According to MS2, Pb$_3$H$_4$Br$_2$ (P$\bar{3}$m1, No. 164) has a conduction-band effective mass of 0.90 m₀.
According to DFT-r2SCAN, InGa$_2$AlAs$_4$ (I$\bar{4}$, No. 82) has a conduction-band effective mass of 0.07 m₀.